DFT results

C (Fd-3m), In on C's site, charge +1, 2 unpaired electrons, no free-carrier scattering; PBEsol (partly with r²SCAN force constants) + T-matrix and Boltzmann transport (remark: the same calculation in r2SCAN missed its lab check on dopants that give free carriers; leaves out scattering by the defect's spin or reorientation; rough, as it's largely extrapolated to long waves; rough, as its spin state depends on the k-points); lattice thermal conductivity at 300 K (1e21 defects/cm³) 87.8 W/(m K)
reaction Cu(dmap)2* → Cu(CH3N(CH3)CH2C(CH3)O)(dmap)* + H* on Al-terminated θ-CuAl2(001) precovered with 1.6 dmap per nm², 1.83 nm² cell, dmap: 1-dimethylamino-2-propoxide; rev-vdW-DF2 (remark: this method missed its lab check on clean surfaces' barriers; the layer rearranges into a higher form than its reference, and a lower one may exist); activation barrier from the adsorbed reactant 1.28 eV; energy of the transition state relative to the gas-phase reactant -2.12 eV